DFT results

K2Mg5Sn3 [I4/mmm], r2SCAN structure by LAK -> a-axis ρ₀λ figure of merit in the constant-mean-free-path approximation 35.9 ×10⁻¹⁶ Ω m², ρλ along the c axis at constant λ 701 ×10⁻¹⁶ Ω m², resistivity × mean free path (constant MFP, based on direction-averaged conductivity) 52.5 ×10⁻¹⁶ Ω m²
hexagonal GaN, Li_Ga–V_N, M_tot = 1 μ_B at q = 0, M_tot = 0 μ_B at q = -1, metastable state at q = -1 by HSE06 (remark: one charge is never the lowest (negative U); such energies were too low in their lab check) -> vertical emission energy for radiative electron capture at charge state 0 0.96 eV, vertical optical ionization energy, electron to the conduction band, initial charge state -1 2.87 eV, vertical PL energy, valence band hole captured by the defect at q = -1 0.35 eV, vertical hole photoionization energy of the defect in charge state 0 2.25 eV
[Mn(C2H7NO)(H2O)4]²⁺ complex in water, octahedral, sextet, ligand bound by 1 alcohol OH and 1 amine N, protonated at coordinated alcohol O; ligand, in any protonation state: ethanolamine by B3LYP-D4/C-PCM with 12 explicit outer waters (remark: a structure keeps a stray imaginary mode) -> Mn–N(ligand amine) distance (mean) 2.250 Å, mean bond length from Mn to the ligand's alcohol OH 2.292 Å, Mn–water bond distance (avg.) 2.228 Å, total number of HBs donated to the outer solvating waters 9, number of solute–outer water hydrogen bonds with the solute as acceptor 4
Co(acac) adsorbed on Al/Co-terminated CoAl(110), acac: acetylacetonate by optB88-vdW//rev-vdW-DF2 (remark: the same calculation in rev-vdW-DF2 missed its lab check; the program warned about an electronic state) -> formation energy referenced to solid Co and gas-phase CH4, H2O and H2 4.25 eV
decomposition of surface-bound CH2N to surface-bound CH2 and nitrogen adatom on Mo(110) by harmonic transition-state theory on rev-vdW-DF2 (remark: this method missed its lab check on barriers) -> 200 °C forward rate constant, log10(k/s⁻¹) 3.9, 300 °C forward rate constant, log10(k/s⁻¹) 5.5, 400 °C forward rate constant, log10(k/s⁻¹) 6.7, log10 kb (s⁻¹ per site, unit coverages) at 300 °C -1.3
amorphous SiO2 with 4.1 Si-CH3 per nm², C atom (in a molecule with no bond to the surface; bonded to 3 H and C) of intact adsorbed Si(nPr)(OMe)3, coverage 0.69 per nm² by r²SCAN ΔSCF on r²SCAN+rVV10 geometries (remark: not checked against measurements; one small patch, and a learned potential made the glass) -> core-level C 1s binding-energy shift (relative to C bonded to 3 H and C in gaseous Si(nPr)(OMe)3) -0.98 eV, initial-state part of the C 1s shift (relative to C bonded to 3 H and C in gaseous Si(nPr)(OMe)3) -0.33 eV, final-state (screening) part of the C 1s shift (relative to C bonded to 3 H and C in gaseous Si(nPr)(OMe)3) -0.65 eV
pristine Ru(0001), reaction HfCp2Cl2 → C10H9Cl2Hf* + H* (by C-H scission; HfCp2Cl2 = dichlorobis(cyclopentadienyl)hafnium) at a full inhibitor layer of (dimethylamino)trimethylsilane (bound by SiMe3(NMe2) → SiC5H14N* + ½ H2; 1.9 per nm²), 1.57 nm² periodic slab model by r²SCAN+rVV10 (remark: not checked against measurements; an unconfirmed saddle; the inhibitors move aside, over an unknown barrier) -> transition-state energy referenced to the reactants at infinite separation -0.39 eV, activation energy from the adsorbed state 0.19 eV, shift of the transition-state energy by the inhibitor, inhibited less uninhibited surface, each at its best site 1.72 eV
vapor-phase elimination of atomic H from RuH2(PF3)4 to give RuH(PF3)4 by B2GP-PLYP-D3(BJ)//ωB97X-D3(BJ) (remark: not checked against measurements) -> bond strength (BDE, 0 K) 3.11 eV
a-InZnO (In:Zn = 1:2), In atom (bonded to 5 O; 3.27 Å from the defect) at an O vacancy holding one H (charge -1; as H on metal; the missing O was bonded to 4 In; nearest metals In at 1.9 Å, In at 2.2 Å, In at 2.3 Å, In at 2.7 Å and Zn at 2.9 Å) by HSE06 on r²SCAN geometries (remark: such values missed their lab check, which had only other elements; a learned potential made the glass; it may ionize in a larger cell; metals trap two of the electrons, and in HSE06 such forms are almost never as stable as charge +1) -> ¹¹⁵In C_Q -219 MHz
surface step CH3C(CH)NC(CH3)NC(CH2)CH2* + O* → CH3C(C)NC(CH3)NC(CH2)CH2* + OH* on the (111) face of copper by RPBE//rev-vdW-DF2 (remark: not checked against measurements) -> ΔEr (each adsorbed species calculated separately) 0.64 eV
molecular O2 at an interstitial site in a-InGaZnO4, void-adjacent site, q = 0 geometry: triplet O2, no metal bond on one O, d(O–Zn) = 2.25 Å for the other, EF = E_CBM, referenced to gas-phase O2 by DD-PBE0 (remark: a learned potential made the glass; not checked against measurements, and a related check on crystals missed; without dispersion; one site in one model) -> E_f (q = 0) 1.59 eV, E_f (q = -1) 0.35 eV, E_f (q = -2) -0.48 eV
monoclinic Ga2O3, N_i, q = +2, S = 1/2, approximately C1 symmetry by r²SCAN on HSE06 geometries -> total net spin on gallium atoms 0.03 electrons, total net spin on nitrogen atoms 0.62 electrons, total net spin on oxygen atoms 0.35 electrons